First-principles data

| crystal | symmetry | system | method | remark | result |
|---|---|---|---|---|---|
| Sr2TiSnO6 | Fm-3m, no. 225 | - | GGA-PBE | - | calculated smallest valence-to-conduction band gap at the same k-point 3.149 eV |
| NiSi | Pmmn, no. 59 | uniaxial [010] strain of -1.2% | r²SCAN | - | electronic DOS in a window of about ±0.2 eV centered on the Fermi energy 0.258 states/eV per atom; mean Fermi velocity ⟨v_F⟩ 6.091 10⁵ m/s; strain energy 0.411 meV per atom; tension-positive uniaxial stress -0.883 GPa |
| InAl2P3 | Cmc21 | - | GGA-PBE | - | Hill-averaged shear modulus G_H 40.42 GPa; isotropic Young's modulus in the Voigt–Reuss–Hill (VRH) scheme 102.7 GPa; ν (Hill average) 0.271; hardness (Vickers, empirical estimate) 6.103 GPa; longitudinal acoustic velocity (polycrystalline average) 6.321 km/s |
| Mo3Si5C8 | P3m1 | +1% biaxial strain in the (10-10) plane | LDA | - | electronic DOS in a window of about ±0.4 eV centered on the Fermi energy 0.391 states/eV per atom; strain energy 2.245 meV per atom; average in-plane stress (σ_xx + σ_yy)/2 (tensile > 0) 4.213 GPa |
| NiCuZn2 | Pmmm | -2.4% biaxial strain in the (010) plane | vdW-DF-cx | - | electronic DOS in a window of about ±0.2 eV centered on the Fermi energy 0.394 states/eV per atom; mean Fermi velocity ⟨v_F⟩ 6.672 10⁵ m/s; strain energy 1.793 meV per atom; average in-plane stress (σ_xx + σ_yy)/2 (tensile > 0) -1.144 GPa |
| SnGe2SiO8 | Pm | -4.5% uniaxial strain along [010], other dimensions held | GGA-PBEsol | - | average nearest-neighbor distance 1.834 Å; shortest bond length from Si to its first coordination sphere 1.762 Å; largest Si–ligand distance in the first coordination shell 1.809 Å |
| Hf2NbTi5Si8 | Pmm2, no. 25 | under biaxial strain of +1.2% in the (010) plane | r²SCAN | - | lattice constant a 3.676 Å; b-axis lattice constant 7.375 Å; unit cell dimension c 9.311 Å; density ρ 6.012 g/cm³; average nearest-neighbor distance 2.595 Å; shortest bond length from Nb to its first coordination sphere 2.652 Å |
| ordered W0.5Mo0.5Te2 | P-6m2, no. 187 | - | rev-vdW-DF2 | without LO-TO splitting | highest-frequency Γ mode without LO–TO splitting 283 1/cm |
| Ga2AlP3 | Cm, no. 8 | - | HSE06@PBE | - | calculated band gap 2.2 eV |
| YSc2N3 | Cmcm, no. 63 | - | GGA-PBE | - | V/N 15 Å^3/atom |
| TaTeSe | - | 2D slab | GGA-PBE | - | electronic DOS in a window of about ±0.2 eV centered on the Fermi energy 0.923 states/eV per atom |
| CuGaW2O8 | P2, no. 3 | - | SevenNet-0 (machine-learned potential) | - | V/N 11 Å^3/atom |
| YScAlN3 | P3m1 | +1.5% biaxial strain in the (0001) plane | r²SCAN0 | - | calculated band gap 2.4 eV |
| CdHg4SeTe4 | R-3m, no. 166 | - | r²SCAN | - | V/N 27 Å^3/atom |
| Li2ZrWO6 | R3, no. 146 | under biaxial strain of -0.5% in the (0001) plane | GGA-PBEsol | - | direction-averaged hole mass m_h (harmonic mean) 2.213 mₑ; strain energy 0.481 meV per atom; average in-plane stress (σ_xx + σ_yy)/2 (tensile > 0) -1.051 GPa |
| Co2ZrSi2 | I4/mmm | +1% biaxial strain in the (001) plane | GGA-PBEsol | - | electronic DOS in a window of about ±0.2 eV centered on the Fermi energy 0.557 states/eV per atom; strain energy 2.987 meV per atom; average in-plane stress (σ_xx + σ_yy)/2 (tensile > 0) 3.400 GPa |